Crystal; Symmetry; Method; Magnetization M [μB per atom]
Li2MgSi4Se2S2; P-3m1, #164; r²SCAN+rVV10; 0.00
Pb4Zr3TiO12; Pm, #6; HSEsol; 0.00
Ta2MoCN2; P3m1; DFT-r2SCAN; 0.00
Lu2Hf5N8; I4/mmm, #139; DFT-r2SCAN; 0.00
GaAl4Sb5; Imm2, #44; r²SCAN+rVV10; 0.00
SrCaYCu2Si2S; R3m, #160; DFT-r2SCAN; 0.00
LiIn3GaP3TeS; P2, #3; r²SCAN+rVV10; 0.00
Ca2Y3Te4Cl2; P-3m1, #164; r²SCAN+rVV10; 0.00
Tl2GaGe2Si2BO12; I41, #80; DFT-r2SCAN; 0.00
NiTiTe2; P-3m1; DFT-r2SCAN; 0.00
Zr5Sn3B; P63/mcm; DFT-r2SCAN; 0.00
ZnGa2GeN4; Pmn21; DFT-r2SCAN; 0.00